First-principles data

According to PET-OMat-S (machine-learned potential), CdZnSeTe in P3m1, #156 (-1% equibiaxial strain in (0001)) has a lowest optical phonon at the zone centre (negative if imaginary) of 34.18 cm⁻¹.

At the Tersoff (force field) level, SiGe in Ama2, #40 (uniaxially strained by +2% along [010]) shows a lowest optical phonon at the zone centre (negative if imaginary) of 125.0 cm⁻¹.

According to DFT (PBE), GeSiO₄ in Cmmm, #65 (at the lattice parameters of SnSiO₄) has a lowest optical phonon at the zone centre (negative if imaginary) of 125.8 cm⁻¹.

At the SevenNet-l3i5 (machine-learned potential) level, In2AsSb in P3m1 (+3% biaxial strain in the (0001) plane) shows a lowest optical phonon at the zone centre (negative if imaginary) of 41.21 cm⁻¹.